formula	space group	system	functional	remark	isotropic ⁶⁹Ga hyperfine coupling a [MHz]	axial ⁶⁹Ga hyperfine coupling b (A∥ = a + 2b) [MHz]
wurtzite GaN	P63mc	Ti on Ga's site, charge 0, spin 1/2, about Cs symmetry, nucleus: Ga with 4 N at 1.94 to 1.96 Å, 3.23 Å from the atom with the most spin, mean of 2 alike	HSE06	the isotropic part lacks core polarization	43.5	2.12